Calculations on a complex of a fluorine-for-oxygen substitution and a nitrogen-for-oxygen substitution in monoclinic ZrO$_2$ (charge -1, spin 1/2, on the O site with 4 Zr at a mean 2.21 Å and the O site with 3 Zr at a mean 2.09 Å, about C1 symmetry, nucleus: Zr with 6 O at 2.10 to 2.30 Å and 1 F at 2.18 Å, with the most spin) with DD-PBE0 on HSE06 geometries (remark: hardly checked against measurements for such a metal; the orbital term is left out, and may be large; the isotropic part lacks core polarization) yield a b(⁹¹Zr) (axial hf coupling, A∥ = a + 2b) of -10.5 MHz.